First-principles data

| compound | symmetry | case | functional | remark | result |
|---|---|---|---|---|---|
| TiP2O6F2 | P-3m1, #164 | -1.5% (0001) biaxial strain | rVV10 | - | cell volume per atom 13 Å³ per atom |
| MoW2S6 | Cm, #8 | - | DFT (LDA) | doubtful: it includes the strain energy of another functional's geometry | formation energy from the elements -1.0 eV/atom |
| IrMgSb | F-43m, #216 | - | DFT-HSE06 | - | lowest zone-centre optic mode frequency (negative when imaginary) 149.3 cm^-1 |
| CdMg3Te4 | P-43m, #215 | under uniaxial strain of -0.5% in the [111] direction | DFT-PBEsol | without LO-TO splitting | highest Γ-point phonon frequency 268 cm^-1 |
| Al2Cs2SeS3 | Pm, #6 | - | rev-vdW-DF2 | doubtful | reciprocal of the direction-averaged inverse hole effective mass 3.203 m_e |
| Rb3KH4 | Cmmm | - | DFT-PBEsol | - | B_0 13 GPa |
| GaCo2Sc3 | P4/mmm, #123 | under uniaxial strain of -1.2% in the [001] direction | DFT-r2SCAN | without LO-TO splitting | highest Γ-point phonon frequency 283 cm^-1 |
| AgLaBaS2Se | Cmcm, #63 | - | PET-MAD-S 1.6 (machine-learned potential) | - | cell volume per atom 28 Å³ per atom |
| Bi4Ga4CdSe | R3m, #160 | - | DFT (LDA) | doubtful: it includes the strain energy of another functional's geometry | formation energy from the elements 0.0 eV/atom |
| Au7Mn | I4/mmm, #139 | - | DFT-r2SCAN | - | cell volume per atom 17 Å³ per atom |
| Zn2Ba3O5 | Immm, #71 | - | DFT-r2SCAN | - | formation energy from the elements -2.2 eV/atom |
| SnAg2SeTe2 | Cmc21, #36 | - | DFT-PBEsol | without LO-TO splitting | highest Γ-point phonon frequency 193 cm^-1 |